Relaxed structures from a DFT study of these cases:
- W on Ga's site with added H near the interface of amorphous HfO2 on amorphous InGaZnO4
- W on Ga's site near the interface of amorphous HfO2 on amorphous InGaZnO4

They can include metastable forms and reference structures, such as a clean host or a free molecule. Learned potentials proposed many of the starting structures, and made any amorphous part.

A periodic cell (Ga19HHf40In20O160WZn20, charge +3, net moment 1 μB), relaxed in r2SCAN:
261
Lattice="11 0 0 0 11 0 0 0 26.3517" pbc="T T T"
O 5.885 8.366 0.026
O 7.824 0.955 0.081
In 1.609 9.335 0.148
O 5.181 0.01 0.402
O 3.312 8.207 0.546
O 10.216 5.444 0.633
Ga 0.803 4.25 0.66
In 9.557 1.96 0.871
Zn 5.206 1.9 0.955
O 4.269 4.847 1.003
O 0.08 7.865 1.141
Zn 6.967 7.461 1.411
O 7.504 9.623 1.511
O 7.15 5.408 1.578
O 1.691 5.413 1.837
In 4.92 9.524 1.803
In 1.916 1.002 1.949
O 0.7 2.758 1.935
In 3.504 6.593 1.902
In 9.62 9.389 1.906
O 0.808 10.162 1.905
Zn 7.284 0.519 2.139
Ga 8.973 5.417 2.071
O 3.672 2.125 2.221
Zn 5.772 4.22 2.242
O 6.47 2.377 2.443
O 8.651 7.324 2.421
O 9.295 0.548 2.474
O 9.165 3.57 2.533
Ga 0.622 6.787 2.546
O 5.219 7.598 2.638
Zn 3.089 3.917 2.655
O 3.325 10.425 2.828
O 2.075 7.688 3.226
O 5.887 10.774 3.421
O 10.385 5.817 3.525
Ga 1.807 9.569 3.503
Zn 4.377 1.019 3.738
In 0.054 3.776 3.734
Zn 7.894 2.793 3.756
O 4.677 4.864 3.76
O 10.246 9.072 4.05
O 1.28 0.505 4.061
O 2.003 4.066 4.306
In 10.161 0.29 4.422
In 5.737 6.675 4.404
In 8.977 7.303 4.601
O 10.171 2.363 4.94
O 7.497 5.647 4.905
Ga 6.776 10.109 4.889
O 7.074 8.313 4.977
O 8.235 0.198 5.244
O 3.725 1.91 5.417
O 2.075 9.316 5.379
O 7.19 2.76 5.499
In 3.477 4.421 5.641
O 4.075 6.49 5.766
In 2.017 0.691 6.057
Ga 3.018 7.969 6.139
Zn 0.179 8.953 6.051
O 5.904 0.085 6.264
Zn 5.4 2.157 6.31
Ga 7.167 4.434 6.259
O 10.65 4.654 6.322
O 10.369 7.258 6.309
O 0.012 10.812 6.393
Ga 10.58 2.871 6.647
O 4.584 8.643 6.825
Ga 7.745 0.951 6.904
O 5.243 4.222 6.888
W 0.338 6.002 7.44
O 1.798 7.37 7.421
O 1.014 2.033 7.491
Zn 5.372 7.052 7.469
Ga 4.767 10.303 7.472
O 2.034 4.844 7.602
O 9.246 2.109 7.686
O 3.046 10.877 7.741
O 7.95 4.906 7.801
O 6.56 2.045 7.938
O 8.438 10.573 8.018
H 7.672 6.49 8.172
In 10.38 0.361 8.32
O 7.097 7.286 8.423
Zn 2.091 3.128 8.712
Ga 5.051 4.225 8.825
O 4.674 6.054 8.95
Zn 2.764 6.352 8.89
O 10.557 6.002 9.032
O 5.702 10.295 9.021
In 8.062 3.289 9.097
O 0.496 9.742 9.07
O 4.004 2.778 9.228
In 7.556 9.204 9.254
Ga 2.281 10.167 9.315
Zn 5.74 1.255 9.504
O 3.433 8.836 9.92
O 6.348 4.391 10.182
O 2.119 0.572 10.476
O 10.182 0.699 10.469
O 7.333 1.863 10.5
In 6.335 6.545 10.527
O 1.434 3.277 10.551
Ga 9.736 5.689 10.728
O 2.247 6.207 10.691
O 9.155 3.921 10.77
O 8.97 9.444 10.791
Ga 4.824 9.796 10.836
O 6.322 8.669 10.938
Ga 10.837 9.835 10.851
O 5.021 0.602 11.192
Zn 0.659 1.646 11.195
O 8.359 6.753 11.154
In 3.475 1.956 11.317
Ga 2.861 7.764 11.547
O 1.2 8.73 11.512
In 8.367 0.498 11.616
Ga 1.759 4.718 11.697
Zn 6.893 3.249 11.867
O 4.695 6.747 11.921
O 3.548 3.943 12.038
O 10.939 5.346 12.073
O 3.943 9.232 12.501
In 9.816 3.438 12.742
In 8.641 8.553 12.747
Ga 4.58 5.18 12.823
O 10.468 10.001 12.795
O 0.159 1.893 13.102
O 8.171 2.144 13.057
Zn 5.5 8.232 13.183
O 2.993 1.226 13.277
O 6.229 4.426 13.267
O 2.042 7.002 13.345
Ga 0.748 8.62 13.296
O 7.689 10.524 13.302
O 1.419 4.202 13.587
O 7.161 7.512 13.609
O 10.318 7.533 13.728
Zn 7.605 5.772 14.006
Zn 3.386 10.453 13.998
Zn 10.542 0.296 14.146
O 9.339 4.825 14.209
Hf 0.223 5.818 14.297
Hf 1.86 2.413 14.407
O 4.232 5.647 14.614
O 1.854 9.152 14.696
Hf 7.653 1.014 14.833
Hf 3.07 7.336 15.111
O 4.779 8.436 15.056
O 5.97 2.335 15.25
O 0.919 0.659 15.508
Hf 5.365 4.21 15.517
O 9.271 0.162 15.588
O 8.842 2.584 15.757
O 3.427 2.954 15.786
O 1.718 5.965 15.774
O 7.057 5.308 15.904
O 3.5 10.898 15.939
O 6.256 10.931 15.88
O 0.764 3.084 15.968
O 10.321 5.971 16.218
Hf 9.002 4.464 16.423
O 7.664 8.336 16.433
Hf 4.769 1.273 16.591
Hf 5.89 9.074 16.599
Hf 1.38 9.991 16.644
Hf 10.374 1.613 16.889
O 10.957 8.443 16.877
O 2.555 8.042 17.016
Hf 2.051 3.348 17.492
O 5.207 4.294 17.474
Hf 0.829 6.733 17.479
O 5.113 7.452 17.719
Hf 9.075 8.86 17.726
O 10.363 3.684 17.765
O 10.611 10.697 17.78
Hf 6.55 6.044 18.11
O 6.072 1.505 18.167
O 7.982 4.52 18.161
O 3.603 2.171 18.258
O 2.399 10.277 18.285
O 9.069 1.661 18.448
O 1.146 1.822 18.382
O 5.11 9.922 18.413
O 1.992 5.117 18.487
O 7.931 10.252 18.511
O 8.066 7.292 18.806
Hf 3.563 8.518 18.902
O 10.582 6.182 19.058
Hf 5.427 3.193 19.258
Hf 9.322 3.485 19.468
O 1.634 7.74 19.464
Hf 2.615 0.808 19.62
Hf 6.309 0.037 19.675
Hf 9.643 0.179 19.673
O 5.741 5.4 19.735
O 9.977 8.912 19.787
O 7.202 2.956 20.233
Hf 1.127 5.595 20.316
O 4.761 1.304 20.396
O 0.609 0.077 20.525
Hf 9.202 6.949 20.476
O 3.006 9.898 20.55
O 0.263 3.869 20.617
O 4.18 7.576 20.576
O 4.175 3.791 20.743
O 9.736 1.91 20.822
O 8.767 5.005 20.779
O 7.998 0.055 20.887
Hf 0.829 9.041 20.912
O 2.313 1.974 21.283
O 5.939 9.751 21.383
Hf 4.495 5.72 21.495
O 0.048 6.989 21.575
Hf 0.416 2.085 21.828
O 2.38 5.834 21.895
O 7.974 7.696 21.921
Hf 7.529 3.835 22.03
Hf 4.12 9.242 22.185
Hf 4.146 2.327 22.275
O 6.269 5.352 22.305
O 10.015 9.54 22.442
Hf 7.856 9.709 22.388
O 2.012 8.575 22.509
O 4.043 0.239 22.775
O 6.157 2.524 22.909
O 4.91 7.409 23.074
O 4.026 4.263 23.189
O 8.756 2.702 23.278
O 8.458 5.254 23.349
O 0.649 0.685 23.418
Hf 1.438 6.862 23.388
O 0.453 3.265 23.48
Hf 7.08 6.739 23.59
O 8.48 0.002 24.011
O 7.063 8.764 24.058
O 3.255 2.091 24.267
Hf 10.369 10.321 24.299
Hf 9.772 4.134 24.358
O 10.877 5.979 24.402
O 3.793 9.337 24.419
O 6.109 0.238 24.49
Hf 7.282 1.914 24.574
Hf 4.135 0.274 24.829
O 2.828 6.333 24.79
O 0.547 8.537 24.83
Hf 1.226 1.919 24.987
O 5.607 5.801 25.046
Hf 4.421 7.555 25.113
Hf 3.997 4.182 25.151
O 8.179 6.67 25.461
O 5.514 2.85 25.635
O 8.225 3.5 25.645
Hf 10.051 7.207 25.806
Hf 7.233 9.966 25.765
O 10.83 0.605 25.885
O 10.733 3.114 25.91
O 2.174 3.641 25.917
O 9.262 9.213 25.894
Zn 7.064 4.965 26.04
O 2.403 0.369 26.127

A periodic cell (Ga19HHf40In20O160WZn20, charge +3, net moment 1 μB), relaxed in r2SCAN:
261
Lattice="11 0 0 0 11 0 0 0 26.3517" pbc="T T T"
O 7.856 1.117 0.069
O 5.989 8.414 0.104
In 1.694 9.402 0.193
O 5.211 0.043 0.411
Ga 0.808 4.377 0.609
O 3.423 8.311 0.57
O 10.294 5.609 0.783
Zn 5.231 1.945 0.934
In 9.618 2.078 0.859
O 4.319 4.969 1.014
O 0.175 7.998 1.14
O 7.558 9.784 1.544
O 7.214 5.534 1.609
Zn 6.961 7.573 1.571
O 0.681 2.792 1.839
In 1.942 1.077 1.928
O 1.74 5.443 1.886
In 3.524 6.702 1.946
In 4.932 9.591 1.857
In 9.684 9.566 1.858
O 0.829 10.279 1.931
Zn 7.329 0.652 2.145
O 3.697 2.175 2.2
Zn 5.821 4.317 2.188
Ga 9.005 5.531 2.182
O 8.762 7.494 2.302
O 6.515 2.479 2.382
O 9.338 0.695 2.513
O 9.211 3.664 2.534
Ga 0.63 6.838 2.51
Zn 3.162 3.988 2.662
O 5.25 7.642 2.755
O 3.333 10.487 2.913
O 2.045 7.816 3.159
O 5.916 10.896 3.409
In 0.131 3.837 3.64
O 10.438 5.927 3.601
Ga 1.788 9.642 3.563
Zn 4.368 1.098 3.741
Zn 7.843 3.01 3.713
O 4.785 4.729 3.784
O 1.292 0.54 4.15
O 10.182 9.248 4.093
O 2.044 3.893 4.301
In 8.875 7.56 4.443
In 10.133 0.47 4.469
O 7.744 5.764 4.531
In 5.637 6.598 4.574
Ga 6.718 10.161 4.889
O 10.226 2.573 5.014
O 6.979 8.363 5.023
O 8.17 0.286 5.313
O 3.562 6.451 5.256
O 3.848 1.997 5.47
O 7.226 3.052 5.478
O 1.912 9.249 5.485
In 3.571 4.346 5.611
In 2.086 0.641 6.109
Ga 7.52 4.773 6.083
Zn 0.009 9.122 6.077
Zn 5.63 2.027 6.152
Ga 2.734 7.751 6.156
O 5.703 10.935 6.223
O 9.986 7.48 6.372
O 5.805 5.356 6.482
O 10.917 10.977 6.471
Ga 10.725 2.795 6.731
O 0.256 4.567 6.932
Ga 7.951 0.882 7.046
O 4.317 8.304 7.006
O 1.468 6.946 7.423
O 1.142 1.948 7.545
O 8.708 5.173 7.529
W 10.615 6.138 7.483
Ga 4.725 10.021 7.457
Zn 5.431 6.875 7.593
O 9.33 2.117 7.729
O 3.254 4.36 7.748
O 6.644 1.992 7.821
O 3.061 10.747 7.766
O 8.58 10.527 8.135
H 7.826 6.625 8.215
In 10.543 0.359 8.552
O 7.159 7.256 8.575
Zn 2.671 6.096 8.735
Zn 2.268 2.885 8.768
O 0.577 9.445 8.777
In 8.018 3.287 8.981
O 5.712 10.219 8.98
Ga 4.737 4.238 9.076
O 4.631 6.109 9.189
O 10.365 6.674 9.346
In 7.556 9.21 9.304
Ga 2.324 9.933 9.306
O 4.18 2.51 9.391
Zn 5.654 1.173 9.461
O 6.425 4.396 9.921
O 3.524 8.706 9.992
Ga 10.872 8.415 10.133
O 1.979 0.311 10.412
O 7.229 1.868 10.413
O 10.079 0.891 10.485
O 9.253 3.886 10.515
O 1.548 2.978 10.552
O 2.268 5.991 10.585
In 6.295 6.506 10.591
O 9.2 8.973 10.633
Ga 9.658 5.646 10.807
O 6.406 8.647 11.012
Ga 4.836 9.701 10.977
O 4.951 0.497 11.237
In 3.28 1.755 11.33
O 1.231 8.402 11.351
In 8.356 0.549 11.519
Ga 2.951 7.505 11.502
Ga 1.813 4.473 11.573
O 8.19 6.398 11.557
Zn 0.558 0.359 11.665
Zn 6.784 3.179 11.799
O 3.664 3.84 11.893
O 0.013 5.17 11.938
O 4.691 6.668 12.014
In 9.921 3.2 12.433
O 3.953 9.092 12.599
In 8.655 8.526 12.694
O 10.664 9.904 12.753
Ga 4.516 5.061 12.872
O 8.088 2.133 12.969
O 10.984 1.605 13.142
O 6.255 4.435 13.135
O 2.72 0.959 13.231
Ga 0.793 8.468 13.186
O 7.796 10.482 13.152
O 2.086 6.824 13.335
O 10.339 7.357 13.432
Zn 5.496 8.11 13.381
O 1.44 3.957 13.469
Zn 7.799 5.762 13.643
O 7.234 7.589 13.8
O 9.457 4.584 13.973
Hf 0.277 5.654 14.095
Zn 3.316 10.264 14.067
Zn 10.367 10.986 14.21
Hf 1.643 2.179 14.403
Hf 7.503 0.988 14.74
O 4.255 5.487 14.67
O 1.767 8.903 14.742
O 5.77 2.274 15.113
Hf 3.009 7.151 15.221
O 4.711 8.242 15.214
Hf 5.664 4.246 15.431
O 0.793 0.391 15.556
O 7.336 5.232 15.608
O 9.053 10.997 15.566
O 8.596 2.443 15.762
O 3.066 2.696 15.784
O 0.308 2.89 15.816
O 1.687 5.664 15.773
O 6.151 10.852 15.779
O 10.252 6.048 15.872
O 3.44 10.716 15.961
Hf 9.149 4.373 16.173
Hf 4.574 1.252 16.5
Hf 10.188 1.337 16.699
Hf 5.811 9.05 16.73
Hf 1.268 9.751 16.733
O 7.499 8.092 16.924
O 2.388 7.874 17.079
O 10.79 8.282 17.136
Hf 1.805 3.408 17.381
O 5.408 4.353 17.36
Hf 0.598 6.428 17.416
O 10.858 4.326 17.62
O 5.04 7.419 17.851
O 10.484 10.635 17.853
O 5.85 1.506 18.036
O 8.281 4.715 17.955
Hf 9.026 8.806 18.128
O 3.45 2.33 18.242
Hf 6.723 6.16 18.179
O 9.296 2.032 18.348
O 2.305 10.277 18.297
O 1.002 1.897 18.365
O 2.09 5.187 18.51
O 5.102 9.935 18.494
O 7.952 10.441 18.606
Hf 3.533 8.511 18.963
Hf 5.196 3.248 19.134
O 8.088 7.253 19.21
Hf 9.794 3.865 19.303
O 10.579 6.138 19.299
Hf 2.524 0.877 19.606
Hf 6.287 0.276 19.729
Hf 9.605 0.466 19.659
O 5.831 5.343 19.734
O 1.65 7.801 19.659
O 9.965 8.89 19.985
O 6.823 2.555 20.143
O 4.529 1.312 20.328
Hf 1.376 5.787 20.354
O 0.476 0.207 20.569
O 8.617 4.863 20.559
O 4.238 7.631 20.623
O 2.942 9.972 20.587
O 4.112 3.884 20.748
O 0.44 4.032 20.655
O 9.662 2.262 20.753
Hf 9.259 6.787 20.893
O 8.063 0.224 20.964
Hf 0.781 9.14 21.019
O 2.237 2.027 21.296
O 5.948 9.949 21.415
Hf 4.654 5.751 21.552
Hf 7.511 3.577 21.71
O 0.169 7.032 21.749
Hf 0.357 2.239 21.834
O 7.871 7.87 21.893
O 2.54 5.948 21.994
Hf 4.133 9.315 22.176
Hf 4.086 2.382 22.252
O 6.468 5.235 22.331
Hf 7.837 9.838 22.42
O 2.055 8.691 22.592
O 10.02 9.565 22.556
O 4.009 0.31 22.782
O 6.126 2.461 22.833
O 8.925 5.703 22.884
O 5.042 7.431 23.05
O 8.709 2.877 23.187
O 4.13 4.321 23.199
O 0.577 0.83 23.425
O 0.408 3.419 23.462
Hf 7.216 6.77 23.516
Hf 1.551 6.958 23.457
O 8.494 0.12 24.041
O 7.109 8.8 24.126
O 3.199 2.17 24.231
Hf 9.71 4.393 24.237
Hf 10.377 10.421 24.346
O 3.914 9.4 24.406
O 6.12 0.317 24.503
Hf 7.264 2.038 24.538
O 0.072 6.042 24.57
Hf 4.138 0.368 24.813
O 2.983 6.413 24.851
O 0.595 8.648 24.885
Hf 1.189 2.074 24.967
O 5.696 5.873 25.034
Hf 4.583 7.642 25.114
Hf 4.03 4.312 25.154
O 8.382 6.526 25.265
O 8.166 3.706 25.456
O 5.485 2.89 25.606
O 10.675 3.323 25.845
Hf 10.135 7.302 25.845
Hf 7.236 10.076 25.793
O 10.844 0.753 25.92
O 2.192 3.756 25.899
O 9.274 9.284 25.922
O 2.421 0.438 26.123
Zn 7.098 5.12 26.098

A periodic cell (Ga19HHf40In20O160WZn20, charge +3, net moment 1 μB), relaxed in r2SCAN:
261
Lattice="11 0 0 0 11 0 0 0 26.3517" pbc="T T T"
O 7.764 0.948 0.055
O 5.89 8.342 0.065
In 1.633 9.271 0.159
O 5.155 10.99 0.396
Ga 0.82 4.358 0.593
O 3.324 8.144 0.641
O 10.188 5.505 0.65
In 9.442 2.036 0.809
Zn 5.288 1.919 0.958
O 0.054 7.936 1.067
Zn 6.974 7.464 1.503
O 7.523 9.645 1.507
O 4.29 4.874 1.586
O 7.183 5.413 1.612
O 1.679 5.549 1.725
In 4.907 9.508 1.821
In 1.955 0.971 1.903
O 0.961 2.883 1.92
In 9.633 9.455 1.869
O 0.78 10.21 1.855
Zn 7.287 0.509 2.147
Ga 8.977 5.43 2.135
O 3.745 2.03 2.197
In 3.479 6.676 2.26
O 6.603 2.374 2.412
Zn 2.91 3.776 2.418
Ga 0.548 6.821 2.445
O 8.735 7.382 2.4
O 9.307 0.618 2.462
O 9.237 3.549 2.513
Zn 5.894 4.228 2.505
O 5.315 7.63 2.77
O 3.284 10.373 2.845
O 1.906 7.772 3.223
O 5.883 10.765 3.41
O 10.429 5.816 3.526
Ga 1.691 9.616 3.526
Zn 4.349 0.949 3.747
In 0.118 3.781 3.664
Zn 8.004 2.675 3.803
O 10.352 9.152 4.047
O 1.272 0.554 4.051
O 2.087 4.059 4.21
In 10.18 0.351 4.416
O 5.515 4.612 4.391
In 5.878 6.845 4.637
In 9.11 7.376 4.59
O 7.797 5.74 4.822
O 10.191 2.463 4.949
Ga 6.816 10.173 4.876
O 3.683 6.482 4.971
O 7.275 8.436 5.013
O 8.255 0.289 5.212
O 3.736 1.875 5.387
In 3.672 4.35 5.399
O 2.083 9.353 5.399
O 7.224 2.686 5.554
Ga 6.89 4.477 5.897
Ga 2.978 7.848 5.939
In 2.042 0.708 6.062
Zn 0.233 9.032 6.109
O 5.861 0.013 6.258
Zn 5.35 2.091 6.394
O 10.496 7.307 6.361
O 0.011 10.893 6.417
O 10.605 4.734 6.554
Ga 10.575 2.896 6.673
O 4.565 8.394 6.735
Ga 7.757 1.036 6.87
O 5.085 4.123 6.955
O 1.083 2.141 7.424
O 1.844 7.356 7.396
Ga 4.741 10.092 7.389
W 0.369 6.047 7.543
Zn 5.723 7.006 7.461
O 7.822 4.748 7.568
O 9.263 2.14 7.724
O 3.06 10.787 7.706
H 7.857 5.682 7.87
O 6.538 1.998 7.969
O 1.77 4.95 7.991
O 8.385 10.623 8.01
In 10.319 0.341 8.35
O 7.23 7.254 8.611
Zn 2.055 3.104 8.798
Ga 4.944 4.258 8.858
O 4.694 6.103 8.886
Zn 2.924 6.805 9.016
O 5.624 10.174 8.979
In 7.977 3.265 9.092
O 10.463 6.197 9.073
O 0.462 9.709 9.055
In 7.539 9.188 9.227
O 3.952 2.777 9.281
Ga 2.253 10.147 9.279
Zn 5.719 1.152 9.477
O 3.356 8.752 9.885
O 6.339 4.389 10.134
O 2.1 0.544 10.438
O 10.161 0.664 10.485
O 7.282 1.839 10.52
In 6.372 6.573 10.492
O 1.419 3.214 10.635
O 9.171 3.937 10.679
O 2.265 6.212 10.718
Ga 9.711 5.72 10.766
O 8.948 9.393 10.794
Ga 4.785 9.732 10.811
Ga 10.8 9.788 10.851
O 6.324 8.711 11.041
O 4.968 0.54 11.145
Zn 0.657 1.562 11.255
In 3.459 1.934 11.313
O 8.315 6.648 11.421
O 1.155 8.709 11.54
In 8.332 0.468 11.619
Ga 1.773 4.705 11.698
Ga 2.81 7.737 11.657
Zn 6.846 3.227 11.867
O 4.725 6.736 11.912
O 3.567 3.928 12.045
O 10.941 5.323 12.072
O 3.881 9.201 12.477
In 9.796 3.435 12.685
Ga 4.593 5.179 12.815
In 8.595 8.539 12.78
O 10.423 9.997 12.812
O 8.165 2.141 13.044
O 0.129 1.894 13.125
Zn 5.506 8.231 13.144
O 2.954 1.194 13.263
O 6.237 4.42 13.267
Ga 0.694 8.632 13.33
O 7.663 10.53 13.319
O 2.025 6.992 13.375
O 1.436 4.198 13.59
O 10.3 7.512 13.749
O 7.139 7.569 13.773
Zn 7.623 5.79 13.935
Zn 3.359 10.425 14.003
Zn 10.511 0.301 14.158
O 9.337 4.8 14.197
Hf 0.215 5.795 14.299
Hf 1.851 2.409 14.406
O 4.231 5.645 14.611
O 1.827 9.14 14.711
Hf 7.638 1.012 14.834
O 4.73 8.465 15.025
Hf 3.061 7.317 15.131
O 5.952 2.326 15.237
O 0.897 0.645 15.518
Hf 5.378 4.213 15.502
O 9.248 0.151 15.604
O 8.822 2.572 15.765
O 3.412 2.944 15.783
O 1.708 5.938 15.79
O 7.059 5.304 15.889
O 3.485 10.897 15.939
O 6.246 10.925 15.888
O 0.748 3.072 15.963
O 10.308 5.959 16.217
Hf 8.984 4.457 16.407
O 7.628 8.302 16.491
Hf 4.753 1.272 16.583
Hf 5.859 9.061 16.574
Hf 1.351 9.98 16.651
Hf 10.358 1.606 16.892
O 10.932 8.43 16.892
O 2.528 8.029 17.025
Hf 2.039 3.344 17.485
O 5.209 4.287 17.462
Hf 0.807 6.717 17.481
O 5.078 7.433 17.692
O 10.352 3.679 17.762
Hf 9.057 8.849 17.75
O 10.598 10.69 17.793
Hf 6.549 6.054 18.093
O 6.057 1.49 18.168
O 7.975 4.527 18.158
O 3.592 2.167 18.254
O 2.388 10.262 18.285
O 1.137 1.816 18.378
O 5.103 9.895 18.404
O 9.059 1.661 18.457
O 1.978 5.108 18.496
O 7.929 10.255 18.527
O 8.047 7.289 18.843
Hf 3.548 8.506 18.899
O 10.564 6.174 19.071
Hf 5.425 3.191 19.238
Hf 9.312 3.487 19.465
O 1.623 7.729 19.474
Hf 2.599 0.797 19.609
Hf 6.293 0.014 19.668
Hf 9.625 0.178 19.683
O 5.734 5.405 19.723
O 9.965 8.904 19.802
O 7.192 2.959 20.226
Hf 1.115 5.589 20.321
O 4.742 1.276 20.392
O 0.6 0.074 20.527
Hf 9.191 6.943 20.497
O 0.253 3.863 20.626
O 4.178 7.57 20.583
O 2.997 9.882 20.55
O 4.175 3.772 20.721
O 9.724 1.908 20.83
O 8.755 4.999 20.789
O 7.973 0.06 20.894
Hf 0.826 9.039 20.911
O 2.3 1.965 21.274
O 5.923 9.731 21.381
Hf 4.483 5.706 21.466
O 0.04 6.987 21.59
Hf 0.405 2.078 21.83
O 2.373 5.838 21.893
Hf 7.507 3.836 22.025
O 7.965 7.682 21.952
Hf 4.136 2.271 22.243
Hf 4.109 9.208 22.195
O 6.231 5.339 22.327
O 9.993 9.554 22.447
Hf 7.84 9.713 22.393
O 2.008 8.57 22.508
O 4.015 0.198 22.781
O 6.131 2.514 22.898
O 3.982 4.225 23.129
O 4.899 7.388 23.12
O 8.731 2.706 23.275
O 0.655 0.693 23.427
O 8.423 5.245 23.355
Hf 1.42 6.866 23.39
O 0.432 3.264 23.487
Hf 7.044 6.75 23.594
O 8.45 0.019 23.99
O 7.025 8.774 24.056
O 3.255 2.079 24.259
Hf 10.349 10.341 24.302
Hf 9.749 4.137 24.351
O 10.852 5.98 24.404
O 6.07 0.242 24.48
O 3.751 9.305 24.471
Hf 7.258 1.899 24.552
Hf 4.1 0.251 24.839
O 2.811 6.304 24.783
O 0.531 8.549 24.814
Hf 1.207 1.94 24.996
Hf 3.994 4.179 25.041
O 5.522 5.747 25.141
Hf 4.387 7.534 25.192
O 8.126 6.655 25.441
O 5.519 2.905 25.645
O 8.236 3.473 25.667
Hf 9.994 7.223 25.782
Hf 7.191 9.962 25.767
O 10.743 0.693 25.855
O 10.755 3.182 25.937
O 2.223 3.675 25.913
O 9.226 9.229 25.851
O 2.35 0.352 26.102
Zn 7.039 4.932 26.097
